Simulation summary

## β-Si3N4(0001) with 6.0 NH2 and 6.0 NH per nm², band of the antisymmetric Si-N stretch of NH bonded to two Si (one mode per cell) at the reacting site after the step N-H* + SiH2I2 → N-SiH2I* + HI, 1.5 nm² cell
r2SCAN+rVV10 results
remark: the product may have lower forms
⟨d⟩ of the stretching bonds: 1.698 angstrom
Cartesian IFC between the bonded atoms in the bond direction: 23.0 eV/Å²
contribution of the assigned motion to the band: 67 %

## amorphous SiO$_{2}$ surface carrying 4.1 × 10¹⁴ OH/cm², band of the antisymmetric N-C stretch of CH3 bonded to N (mixed with the rock of CH3 bonded to N; one mode per cell) at the reacting site before the step O-H* + O-Hf(C5H5)(NMe2)2* → (O)2Hf(C5H5)(NMe2)* + HNMe2 (earlier: HfCp(NMe2)3 binds at O-H and loses NMe2 as HNMe2), cell covering 1.5 square nanometres
rev-vdW-DF2 results
remark: one small patch, and a learned potential made the glass
⟨d⟩ of the stretching bonds: 1.459 angstrom